First-principles data

crystal; case; theory; result
alpha-Al2O3; pair made of a magnesium dopant on an aluminum site and a magnesium dopant on an aluminum site (Mg_Al–Mg_Al), charge 0, spin 1, about Ci symmetry, nucleus: O with 4 Al at 1.87 to 2.04 Å, 2.51 Å from the atom with the most spin, mean of 2 alike; DD-PBE0 on HSE06 geometries; "¹⁷O A_iso -8.71 MHz; A_dip(¹⁷O) (A∥ = A_iso + 2A_dip) -9.86 MHz; Voronoi spin population of the atom 0.110 electrons"
beta-Ga2O3; pair made of a chlorine dopant on an oxygen site and an iron dopant on a gallium site (Cl_O–Fe_Ga), charge +1, spin 5/2, on the O site with 3 Ga at a mean 1.91 Å and the Ga site with 6 O at a mean 2.00 Å, about C1 symmetry, nucleus: O with 2 Ga at 1.84 to 1.95 Å and 1 Fe at 1.95 Å, 1.95 Å from the atom with the most spin; PBEsol on HSE06 geometries; "¹⁷O A_iso -14.7 MHz; A_dip(¹⁷O) (A∥ = A_iso + 2A_dip) -2.28 MHz; ¹⁷O nuclear quadrupole coupling e²Qq/h 4.09 MHz; Voronoi spin population of the atom 0.190 electrons"